Simulation summary

1. V_O containing one H in amorphous In_5Ga_1Zn_6O_x: HSE (remark: a learned potential made the glass; not checked against measurements) std. dev. of ΔEr per H over sites, vacancy filled from H2 gas, charge 0 when empty and +1 when filled, Fermi level at the conduction band minimum 0.34 eV, std. dev. of ΔEr per H over sites, vacancy filled from H2 gas, charge +2 when empty and +1 when filled, Fermi level at the conduction band minimum 0.47 eV
2. substitutional H on an O site in amorphous gallium zinc oxide (Ga/Zn = 5/1): HISS (remark: a learned potential made the glass; not checked against measurements) std. dev. of ΔEr per H over sites, vacancy filled from H2 gas, charge 0 when empty and +1 when filled, Fermi level at the conduction band minimum 0.50 eV, std. dev. of ΔEr per H over sites, vacancy filled from H2 gas, charge +2 when empty and +1 when filled, Fermi level at the conduction band minimum 0.69 eV
3. V_O+2H complex in a-In2O3: DD-PBE0 (remark: a learned potential made the glass; not checked against measurements) std. dev. of ΔEr per H over sites, vacancy filled from H2 gas, charge 0 when empty and 0 when filled, Fermi level at the conduction band minimum 0.18 eV, std. dev. of ΔEr per H over sites, vacancy filled from H2 gas, charge +2 when empty and 0 when filled, Fermi level at the conduction band minimum 0.25 eV
4. substitutional H on an O site in amorphous indium gallium oxide (In/Ga = 1/1): HISS (remark: a learned potential made the glass; not checked against measurements) std. dev. of ΔEr per H over sites, vacancy filled from H2 gas, charge 0 when empty and +1 when filled, Fermi level at the conduction band minimum 0.46 eV, std. dev. of ΔEr per H over sites, vacancy filled from H2 gas, charge +2 when empty and +1 when filled, Fermi level at the conduction band minimum 0.58 eV
5. O vacancy occupied by two H in amorphous In-Ga oxide with In:Ga = 3:1: DD-PBE0 (remark: a learned potential made the glass; not checked against measurements) std. dev. of ΔEr per H over sites, vacancy filled from H2 gas, charge 0 when empty and 0 when filled, Fermi level at the conduction band minimum 0.09 eV, std. dev. of ΔEr per H over sites, vacancy filled from H2 gas, charge +2 when empty and 0 when filled, Fermi level at the conduction band minimum 0.33 eV
6. two H at a single O vacancy site in amorphous In Ga Zn oxide with In, Ga and Zn in the atomic ratio 1:1:4: HSE06 (relaxed in HSE06) (remark: a learned potential made the glass; not checked against measurements) std. dev. of ΔEr per H over sites, vacancy filled from H2 gas, charge 0 when empty and 0 when filled, Fermi level at the conduction band minimum 0.22 eV, std. dev. of ΔEr per H over sites, vacancy filled from H2 gas, charge +2 when empty and 0 when filled, Fermi level at the conduction band minimum 0.18 eV
7. two H at a single O vacancy site in amorphous In Ga Zn oxide with In, Ga and Zn in the atomic ratio 2:1:2: HSE06 (relaxed in HSE06) (remark: a learned potential made the glass; not checked against measurements) std. dev. of ΔEr per H over sites, vacancy filled from H2 gas, charge 0 when empty and 0 when filled, Fermi level at the conduction band minimum 0.20 eV, std. dev. of ΔEr per H over sites, vacancy filled from H2 gas, charge +2 when empty and 0 when filled, Fermi level at the conduction band minimum 0.29 eV
8. V_O containing one H in amorphous In_1Ga_1Zn_2O_x: r²SCAN (remark: a learned potential made the glass; not checked against measurements) std. dev. of ΔEr per H over sites, vacancy filled from H2 gas, charge 0 when empty and +1 when filled, Fermi level at the conduction band minimum 0.33 eV, std. dev. of ΔEr per H over sites, vacancy filled from H2 gas, charge +2 when empty and +1 when filled, Fermi level at the conduction band minimum 0.46 eV